First-principles data

According to DFT-r2SCAN, alpha′-Ag3In (-0.5% uniaxial strain along [111]) (remark: doubtful: the k-mesh, or the interpolation on it, may be too coarse) has an energy relative to the unstrained structure of -0.022 meV/atom and a σ_uniaxial (tensile > 0) of -0.135 GPa.

At the MEAM (force field) level, V5Ni (P2/m) (+1% biaxial strain in the (001) plane) shows an energy relative to the unstrained structure of 2.419 meV/atom and an avg. in-plane stress (+ = tension) of 2.893 GPa.

At the DFT-r2SCAN level, AuCuF6 (R-3) (+4.5% shear strain between [0001] and [11-20]) shows an energy relative to the unstrained structure of 2.597 meV/atom and a shearing stress (τ) of 1.343 GPa.

At the DFT-HSE06 level, W8NbMo (P-1) (-4.5% biaxial strain in the (001) plane, other dimensions held) shows an energy relative to the unstrained structure of 160.7 meV/atom and an avg. in-plane stress (+ = tension) of -40.00 GPa.

At the PET-MAD-S 1.6 (machine-learned potential) level, NbAs (niobium arsenide) (I4_1md) (+1.2% biaxial strain in the (100) plane) shows an energy relative to the unstrained structure of 3.547 meV/atom and an avg. in-plane stress (+ = tension) of 2.615 GPa.

According to MACE-MPA-0+D3(BJ) (machine-learned potential), K2NiF4-type C2S (+0.8% uniaxial strain along [110]) has an energy relative to the unstrained structure of 0.643 meV/atom and a σ_uniaxial (tensile > 0) of 2.391 GPa.

At the optB88-vdW level, CsCaP (P4/nmm) (-0.5% biaxial strain in the (001) plane) shows an energy relative to the unstrained structure of 0.247 meV/atom and an avg. in-plane stress (+ = tension) of -0.241 GPa.

According to optB88-vdW, CaCdAsH (P6_3mc) (+0.5% uniaxial strain along [11-20]) has an energy relative to the unstrained structure of 0.118 meV/atom and a σ_uniaxial (tensile > 0) of 0.364 GPa.

According to PET-OMat-S (machine-learned potential), Ca2La4CoNi3 (Cm) (+2% biaxial strain in the (001) plane) has an energy relative to the unstrained structure of 3.717 meV/atom and an avg. in-plane stress (+ = tension) of 1.074 GPa.

According to DFT-PBEsol, ScAuGe (F-43m) (+1.6% uniaxial strain along [111]) has an energy relative to the unstrained structure of 2.301 meV/atom and a σ_uniaxial (tensile > 0) of 2.391 GPa.

At the DFT-r2SCAN level, SnSe2O6 (P2_1/c) (+2.4% biaxial strain in the (100) plane) shows an energy relative to the unstrained structure of 2.645 meV/atom and an avg. in-plane stress (+ = tension) of 1.100 GPa.

At the DFT (LDA) level, ScTaO4 (scandium tantalate) (I-4m2) (-0.75% uniaxial strain along [001]) shows an energy relative to the unstrained structure of 0.410 meV/atom and a σ_uniaxial (tensile > 0) of -1.005 GPa.

According to DFT-r2SCAN, wurtzite beryllia (+2% biaxial strain in the (10-10) plane, other dimensions held) has an energy relative to the unstrained structure of 8.584 meV/atom and an avg. in-plane stress (+ = tension) of 10.26 GPa.

At the GFN1-xTB (tight binding) level, In2Ga2BAs5 (I-4m2) (+4.5% uniaxial strain along [110]) shows an energy relative to the unstrained structure of 6.185 meV/atom and a σ_uniaxial (tensile > 0) of 2.133 GPa.

According to DFT-r2SCAN, HgCd3O4 (Pmmm) (-1.5% uniaxial strain along [010]) has an energy relative to the unstrained structure of 1.131 meV/atom and a σ_uniaxial (tensile > 0) of -1.812 GPa.

At the PET-OMAD-S (machine-learned potential) level, CdAs2 (cadmium diarsenide) (I4_122) (+1.6% uniaxial strain along [001]) shows an energy relative to the unstrained structure of 0.984 meV/atom and a σ_uniaxial (tensile > 0) of 0.800 GPa.